Computed values

compound, space group, system, functional, remark, ΔH_f [eV/atom], experimental value
hexagonal ScIn2GaO6 (scandium indium gallium oxide), P-6m2, -, PBE, -, -2.08, -
Sn3Si5C4Ge4, P3m1, -, MS2, doubtful: it includes the strain energy of another functional's geometry, 0.53, -
CrBr3 (chromium bromide), -, two-dimensional (2D) nanosheet, PBE, doubtful: it includes the strain energy of another functional's geometry, -0.91, -
Al5Sb3As2, I-4m2, -, PET-OMat-S (machine-learned potential), -, -0.25, -
Ga8Te2Se3S3, P3m1, -, optB88-vdW, doubtful: it includes the strain energy of another functional's geometry, -0.60, -
Ir2Au2Ga3Si3, Pm, -, LDA, -, -0.26, -
cubic Sr2HfSiO6, Fm-3m, -, PBEsol, -, -3.21, -
trigonal Sn3C (tin carbide), P3m1, -, PET-OMat-S (machine-learned potential), -, 0.53, -
ilmenite-type MnSnO3, R-3, -, PBE, -, -1.53, -
wurtzite CuCl, P63mc, -, PBE+D3(BJ), -, -0.40, "CuCl (nantokite, F-43m): formation enthalpy = -137.2 kJ/mol (298 K)"
trigonal Ga8N5P3, P3m1, -, PET-OMat-S (machine-learned potential), -, -0.26, -
hexagonal InGaSe2 (indium gallium selenide), P-6m2, -, PBE+D3(BJ), -, -0.50, -